First-principles data

[PBEsol ΔSCF on r²SCAN+rVV10 geometries] α-cristobalite SiO2(101) with 4.9 single silanols per nm², C atom (in C16H36MgN4; bonded to 2 N and C; one of 2 alike) of reacted bis(N,N'-diisopropylacetamidinato)magnesium (turned into C16H36MgN4 (with H2 from the slab, on O)), coverage 0.61 per nm² (remark: not checked against measurements; other products may be lower): core-level C 1s binding-energy shift (relative to C bonded to 2 N and C in gaseous Mg(iPr-amd)2) = 1.36 eV
[RPBE ΔSCF on r²SCAN+rVV10 geometries] pristine Ru(0001), C atom (in C2H6Si; bonded to 3 H and Si) of the adsorbed product of the step SiMe3* → SiMe2* + Me* (earlier: SiMe3(NMe2) dissociates at its bond to NMe2), surface coverage 0.99 nm⁻² (remark: not checked against measurements; the product may have lower forms): C 1s BE shift from C attached to 3 H and one Si in TMSDMA vapor, after addition of the adsorbate-free substrate's work function = -0.87 eV
[PBEsol ΔSCF on r²SCAN+rVV10 geometries] pristine Mo(110), C atom (in C4H10Al; bonded to 2 H, C and Al, and to Mo of the surface) of reacted AlEt3 (split into C4H10Al (on Mo) and C2H5 (on Mo)), surface coverage 0.89 nm⁻² (remark: not checked against measurements; other products may be lower): core-level C 1s binding-energy shift (relative to C bonded to 2 H, C and Al in gaseous AlEt3, after adding the adsorbate-free surface's work function) = -0.99 eV
[PBEsol ΔSCF on r²SCAN+rVV10 geometries] hydroxylated monoclinic HfO2(001), with 7.6 bridging OH per nm², C atom (in C6H17HfN2O; bonded to 3 H and C; one of 2 alike) of the adsorbed product of the step O-Hf(NEtMe)3* + H2O → O-Hf(NEtMe)2(OH)* + HNEtMe (earlier: Hf(NEtMe)4 binds at O-H and loses NEtMe as HNEtMe), coverage 0.95 per nm² (remark: not checked against measurements; the product may have lower forms): BE(C 1s) − BE(C 1s of C bonded to 3 H and one C in Hf(NEtMe)4 gas) = -0.58 eV
[r²SCAN ΔSCF on r²SCAN+rVV10 geometries] Si(100)-(2×1), with one H on each dimer atom, C atom (in CO; bonded to O, and to 2 Si of the surface) of reacted CO (inserted into a surface Si-Si bond), coverage 0.85 per nm² (remark: not checked against measurements; other products may be lower; less sure, as electrons probably drifted into a level that the hole pulls down): ΔBE(C 1s) vs. C bonded to O in CO(g) = -6.14 eV, C 1s core-level shift minus its initial-state part, relative to C bonded to O in gas-phase CO = -5.59 eV
[HSE06 ΔSCF on r²SCAN+rVV10 geometries] hydroxylated α-Al2O3(0001) surface with 15.3 bridging OH groups per nm², C atom (in C9H24HfN3; bonded to 2 H, N and C; one of 3 alike) of the adsorbed product of the step O-H* + Hf(NEtMe)4 → O-Hf(NEtMe)3* + HNEtMe, surface coverage 0.73 nm⁻² (remark: not checked against measurements; the product may have lower forms): C 1s BE shift from C with 2 H, N and C as bonded neighbors in TEMAH vapor = -1.59 eV